Simulation summary

Formula; Space group; Case; Functional; Remark; Result
Bi2Te3-type In2Te3; R-3m; Ga(In) center, 1 of 14 replaced; HSE03; -; D(E) averaged from about 0.4 eV below to about 0.4 eV above E_F 0.265 states/eV per atom
intermetallic Ag7Cu2; C2/m; -; HSE06 hybrid DFT; -; D(E) averaged from about 0.4 eV below to about 0.4 eV above E_F 0.231 states/eV per atom
In3Se4; P-43m; P substituting for Se, 1 in 16; GGA-PBEsol; -; D(E) averaged from about 0.4 eV below to about 0.4 eV above E_F 0.303 states/eV per atom
intermetallic Nb5Ru3; P4/mmm; Nb(Ru)^0 center (site 2 of 2), supercell size: 32 atoms; GGA-PBEsol; -; D(E) averaged from about 0.4 eV below to about 0.4 eV above E_F 0.968 states/eV per atom
intermetallic IrNi2; I4/mmm; Pt(Ir) center, x_Pt = 20%; r2SCAN meta-GGA; -; "D(E) averaged from about 0.4 eV below to about 0.4 eV above E_F 1.120 states/eV per atom; spin polarization P close to the Fermi level -45.33 %"
Pd3Te8 (palladium telluride); R-3; Sn(Pd) center, 1 of 9 replaced; OFR2; -; D(E) averaged from about 0.4 eV below to about 0.4 eV above E_F 0.560 states/eV per atom
Ba2ScPbO6; Fm-3m; -; GGA-PBEsol; -; D(E) averaged from about 0.4 eV below to about 0.4 eV above E_F 0.719 states/eV per atom
C15 ZrCo2; -; Hf(Zr) center, 1 of 8 replaced; optB88-vdW; -; D(E) averaged from about 0.4 eV below to about 0.4 eV above E_F 1.255 states/eV per atom
Cu3SbS4; Pmn21; Au substituting for Sb, 1 in 4; r2SCAN meta-GGA; -; D(E) averaged from about 0.4 eV below to about 0.4 eV above E_F 0.388 states/eV per atom
intermetallic Ba3Sr2In4; P-3m1; K(Sr) center, 1 of 8 replaced; GGA-PBEsol; -; D(E) averaged from about 0.4 eV below to about 0.4 eV above E_F 0.761 states/eV per atom
Zr2IrPtSi2; Pmn21; -; r2SCAN meta-GGA; -; D(E) averaged from about 0.4 eV below to about 0.4 eV above E_F 0.461 states/eV per atom
Ti3Ta4SiC4; P3m1; neutral Ti vacancy (site 2 of 3), 48-atom cell; r2SCAN meta-GGA; -; D(E) averaged from about 0.4 eV below to about 0.4 eV above E_F 0.454 states/eV per atom
intermetallic Cu6ZnAl; P-6m2; -; BEEF-vdW; -; D(E) averaged from about 0.4 eV below to about 0.4 eV above E_F 0.289 states/eV per atom
intermetallic Mn3FeNi12; Cmmm; H(i)^0 center, supercell size: 32 atoms; r2SCAN meta-GGA; -; "D(E) averaged from about 0.4 eV below to about 0.4 eV above E_F 0.500 states/eV per atom; spin polarization P close to the Fermi level -35.32 %; total spin moment m_s of the cell 44.1 μ_B; largest atomic spin magnetic moment 3.628 μ_B"
B2 PdCu; Pm-3m; -; HSEsol; doubtful: the average over energy may be far from the value at the Fermi level itself, and can even change the other way; D(E) averaged from about 0.4 eV below to about 0.4 eV above E_F 0.367 states/eV per atom
TaSe2 (tantalum selenide); C2/m; -; MS-PBEl; -; D(E) averaged from about 0.4 eV below to about 0.4 eV above E_F 0.494 states/eV per atom
intermetallic Pd2NiAu; P4/mmm; Li(Au) center, 1 of 8 replaced; r2SCAN meta-GGA; -; "D(E) averaged from about 0.4 eV below to about 0.4 eV above E_F 0.781 states/eV per atom; total spin moment m_s of the cell 11.83 μ_B; largest atomic spin magnetic moment 1.037 μ_B"
HfTaSn2S8 (hafnium tantalum tin sulfide); C2/m; Ge(Sn) center, 1 of 4 replaced; rev-vdW-DF2; -; D(E) averaged from about 0.4 eV below to about 0.4 eV above E_F 0.236 states/eV per atom
YPdAs (yttrium palladium arsenide); P4/nmm; N(i)^0 center, supercell size: 24 atoms; r2SCAN meta-GGA; -; D(E) averaged from about 0.4 eV below to about 0.4 eV above E_F 0.304 states/eV per atom
MnFe2Co4Pd2; P3m1; Ga substituting for Co (next to 9 Co and 3 Pd), 6.25% Ga; GGA-PBEsol; doubtful: the cells may be in different spin or electronic states, so their differences needn't come from the stated change; "D(E) averaged from about 0.4 eV below to about 0.4 eV above E_F 1.259 states/eV per atom; spin polarization P close to the Fermi level -33.63 %; total spin moment m_s of the cell 46.84 μ_B"
TiCoSi (titanium cobalt silicide); P-62m; Mg(Ti) center, x_Mg = 16.7%; DFT-LDA; -; D(E) averaged from about 0.4 eV below to about 0.4 eV above E_F 0.694 states/eV per atom
ZrNb2MoS8 (zirconium niobium molybdenum sulfide); P3m1; Bi(Nb) center (site 1 of 2), 1 of 6 replaced; r2SCAN+rVV10; doubtful: a missing or small moment may come from starting with too little spin, or none; "D(E) averaged from about 0.4 eV below to about 0.4 eV above E_F 0.408 states/eV per atom; total spin moment m_s of the cell 0.004 μ_B; largest atomic spin magnetic moment 0.002 μ_B"
intermetallic Ti5Co; P63/mmc; Va(Ti)^0 center (12-fold site), supercell size: 36 atoms; HSE06 hybrid DFT; doubtful: the average over energy may be far from the value at the Fermi level itself, and can even change the other way; D(E) averaged from about 0.4 eV below to about 0.4 eV above E_F 0.760 states/eV per atom
intermetallic W3Mo3Ru7; R3m; Va(Mo)^0 center (next to 2 Mo and 6 Ru), supercell size: 52 atoms; optPBE-vdW; -; D(E) averaged from about 0.4 eV below to about 0.4 eV above E_F 1.029 states/eV per atom
Hf10Ga6C (hafnium gallium carbide); P-31m; Hf(Ga)^0 center, supercell size: 34 atoms; HSE06 hybrid DFT; -; D(E) averaged from about 0.4 eV below to about 0.4 eV above E_F 0.540 states/eV per atom
Zr4CuSe4S4; I-4m2; O substituting for S, 1 in 8; SG4; -; D(E) averaged from about 0.4 eV below to about 0.4 eV above E_F 0.316 states/eV per atom
TaGe2 (tantalum germanide); Fmmm; -; DFT-LDA; -; D(E) averaged from about 0.4 eV below to about 0.4 eV above E_F 0.289 states/eV per atom
LaPt3Sb; I4mm; neutral Pt vacancy (9-fold site), 25-atom cell; HSE06 hybrid DFT; -; D(E) averaged from about 0.4 eV below to about 0.4 eV above E_F 0.451 states/eV per atom
Sr2NiCuP2 (strontium nickel copper phosphide); P-6m2; -; BEEF-vdW; -; D(E) averaged from about 0.4 eV below to about 0.4 eV above E_F 0.425 states/eV per atom
intermetallic CrAu5; Cmmm; O(i)^0 center, supercell size: 24 atoms; HSE06 hybrid DFT; -; "D(E) averaged from about 0.4 eV below to about 0.4 eV above E_F 0.263 states/eV per atom; spin polarization P close to the Fermi level -14.09 %; largest atomic spin magnetic moment 4.069 μ_B"
HfZrO (hafnium zirconium oxide); P2/m; -; GGA-PBEsol; -; "D(E) averaged from about 0.4 eV below to about 0.4 eV above E_F 0.441 states/eV per atom; G_VRH 108.9 GPa; isotropic Young's modulus in the Voigt–Reuss–Hill (VRH) scheme 270.5 GPa; alloy formation enthalpy from the Pnnm parent compounds Zr2O and Hf2O 2.401 meV atom⁻¹; Voigt-Reuss-Hill Poisson ratio ν_VRH 0.242; polycrystalline longitudinal elastic wave velocity v_l 5.546 km s⁻¹"
YbFe4Ge2 (ytterbium iron germanide); P42/mnm; -; GGA-PBEsol; doubtful; D(E) averaged from about 0.4 eV below to about 0.4 eV above E_F 2.093 states/eV per atom